Simulation summary

Compound  Symmetry  Theory  Remark  E$_{rel}$ (reference: Cm ordering, 60% unlike pairs) [meV atom⁻¹]
Rb2GeBr3Cl2I  P1  HSE06  doubtful: it includes the strain energy of another functional's geometry  4.833